## Cs2K2Mg4SbAs3 [I4mm], +1.5% equibiaxial strain in (001)
PET-OMAD-S (machine-learned potential) results
remark: without LO-TO splitting
highest-frequency Γ mode without LO–TO splitting: 295 cm-1

## MgHfN2 [R-3m], -0.5% uniaxial strain parallel to [0001]
OFR2 results
ΔE vs. the undeformed cell: 0.344 meV per atom
uniaxial tensile stress (negative in compression): -1.815 GPa

## NaLiS [F-43m]
r²SCAN results
conduction-band effective mass: 0.37 m_e

## Hf3Sn [P63/mmc]
r2SCAN+SOC results
DOS within ~0.2 eV of E_F: 0.722 states/eV per atom

## Zn4SSe2Te [I-42m]
GGA-PBEsol results
remark: doubtful
average high-frequency dielectric constant: 7.591
directionally averaged long-wavelength refractive index: 2.755

## Al6WO12 [R-3], at 6 GPa
HSE results
computed minimum direct energy gap: 4.327 eV

## LiTiRhPb [F-43m]
PBEsol+DMFT results
long-time d-shell moment in the paramagnet (maximum over sites): 0.033 μB
maximum instantaneous local moment of a d shell: 1.641 μB

## CsKNa2Te2 [P4mm], +1.2% equibiaxial strain in (110)
PET-OMat-S (machine-learned potential) results
lowest zone-centre optic mode frequency (negative when imaginary): 45.87 cm-1